PBEsol gives Si$_4$C$_3$Ge in I-42m (under 5 GPa) (remark: without LO-TO splitting) an ω$_{max}$(Γ) of 771 cm^-1. PBEsol predicts that Zr$_3$Co$_4$Ge$_4$ (zirconium cobalt germanide) in Immm ((001)-plane biaxial strain: -2.4%) (remark: without LO-TO splitting) has an ω$_{max}$(Γ) of 332 cm^-1.